DFT results

PBEsol predicts that a substitutional Sn impurity at the Al site (Sn<sub>Al</sub>) (next to 9 Al and 3 Cr) in α-Cr<sub>5</sub>Al<sub>8</sub> (R3m) (1 in 16) has an electronic density of states near the Fermi level (within about 0.4 eV) of 0.779 states/eV per atom, a spin polarisation in the vicinity of the Fermi level of -4.44 %, a total spin moment per cell of 4.163 Bohr magnetons and a maximum site-projected spin moment of 0.888 Bohr magnetons. vdW-DF3-opt2 gives a sheet of Sb2S2Te (R3m) (1 layer) an E<sub>form</sub> of -0.21 eV/atom. r2SCAN+rVV10 gives Fr<sub>4</sub>RbBr<sub>5</sub> (Immm) an atomic volume of 48.0 A^3/atom. PBEsol gives a slab cut parallel to the (110) plane of Mg<sub>2</sub>Cr<sub>2</sub>O<sub>7</sub> (about 15 Å thick (on the ordered crystal's own axes), with S for the outermost O) an electron affinity (EA) of 5.52 eV. HSEsol predicts that the (001) surface of ThPo<sub>2</sub>Br<sub>2</sub> (C2/m) (13.5 Å film) (remark: doubtful: the gap is so narrow that the bands may be crossed or inverted) has a calculated smallest valence-to-conduction band gap at the same k-point of 0.303 eV. HSE06 gives neutral antisite Pt on the Pd sublattice (Pt<sub>Pd</sub>) in Ti<sub>2</sub>MnPt<sub>2</sub>PdAl<sub>2</sub> (P-4m2) (32-atom cell) an electronic density of states near the Fermi level (within about 0.4 eV) of 0.341 states/eV per atom. r2SCAN gives O substituting for N in Li2CeN2 (P-3m1) (1 in 12) a total spin moment per cell of 1 Bohr magnetons and a maximum site-projected spin moment of 0.338 Bohr magnetons. HSE06 predicts that a substitutional Pb impurity at the Bi site (Pb<sub>Bi</sub>) (site 2 of 3) in AgBi<sub>3</sub>O<sub>4</sub>Br<sub>2</sub> (Amm2) (1 in 9) has a substitutional energy of 1.38 eV. PBEsol predicts that a neutral native Br interstitial (Br<sub>i</sub>) in Sr<sub>2</sub>H<sub>2</sub>BrI (P4mm) (24-atom cell) has a total spin moment per cell of 1 Bohr magnetons and a maximum site-projected spin moment of 0.050 Bohr magnetons. MEAM (force field) gives the (001) surface of Mn (Pm-3n) (11.5 Å film) a surface energy per unit area of 1.54 J/m^2. HSE06 predicts that Ba<sub>2</sub>Mg<sub>2</sub>ScBi<sub>4</sub> (C2/m) has a calculated band-gap energy of 0.00 eV. MACE-MPA-0 (machine-learned potential) gives Cr<sub>9</sub>CoIr<sub>2</sub> (Immm) a bulk modulus B of 167 GPa.